DFT results

Si(001)-(2×1):H at an in-plane strain of −1.5%, reaction Si3H8(g) + H* → SiH3* + Si2H6(g) (exchange with a surface group; the molecule's Si atom gives one of its own H atoms to the leaving group, and takes the surface's) at a surface Si atom, 2.29 nm² supercell by transition-state theory on ωB97M-V//r2SCAN+rVV10 with a CCSD(T) cluster correction (remark: not checked against measurements; a higher saddle may lie on the way) → log10 of the rate constant of crossing the barrier in s⁻¹ (from the adsorbed state, 800 °C) 3.1, log10 of the rate constant of crossing the barrier in s⁻¹ (from the adsorbed state, 1000 °C) 4.7
otherwise H-covered Si0.5Ge0.5(001)-2×1, strained to the lattice of Si (−2.0%), reaction Cl* + H* → HCl(g) (recombinative desorption) at neighbouring atoms of two dimers in one row (Si-Cl and Si-H), 2.36 nm² cell by transition-state theory on r2SCAN+rVV10 (remark: this method missed its lab check on barriers; a lower path may exist; one random arrangement of the alloy; the products lie above the transition state; the saddle may be that of another motion) → log10 of the rate constant of crossing the barrier in s⁻¹ (400 °C) -9.4, log10 of the rate constant of crossing the barrier in s⁻¹ (600 °C) -4.1, log10 of the rate constant of crossing the barrier in s⁻¹ (800 °C) -0.8, log10 of the rate constant of crossing the barrier in s⁻¹ (1000 °C) 1.5
α-cristobalite SiO$_{2}$(101) surface with a single-silanol density of 4.9 nm⁻², reaction Al-O-H* + HfCl4 → Al-O-HfCl3* + HCl (next cycle's ligand exchange; following O-H* + AlMe3 → O-AlMe2* + CH4 and then O-AlMe2* + H2O → O-AlMe(OH)* + CH4 and then O-AlMe(OH)* + H2O → O-Al(OH)2* + CH4; the grafted Al is bonded to one O and one OH of the surface), 1.63 nm² supercell by transition-state theory on RPBE//r2SCAN+rVV10 (remark: r2SCAN+rVV10 missed its lab check on barriers; the products lie above the transition state) → log10 of the rate constant of crossing the barrier in s⁻¹ (from the adsorbed state, 100 °C) 2.1, log10 of the rate constant of crossing the barrier in s⁻¹ (from the adsorbed state, 200 °C) 4.5, log10 of the rate constant of crossing the barrier in s⁻¹ (from the adsorbed state, 300 °C) 6.1, log10 of the rate constant of crossing the barrier in s⁻¹ (from the adsorbed state, 400 °C) 7.2